Simulation summary

Within DFT-r2SCAN, an Ag interstitial defect (Ag$_{\mathrm{i}}$) in cubic In$_2$Cr$_3$O$_{12}$ [#198] is found to have an interstitial silver binding energy of -0.82 eV, a relaxation volume of one Ag interstitial of 8.7 Å^3 and a Δμ$_{tot}$ of the cell upon incorporation of a single Ag atom of 1 Bohr magnetons.
The (211) facet of CsCl-type ScPd was studied in DFT-r2SCAN, where its WF equals 3.35 eV.